Computed values

EAM (force field) gives Fe2PtNi [Pmmm] (remark: without LO-TO splitting) a highest phonon wavenumber at q = 0 (without LO–TO splitting) of 280 cm^-1.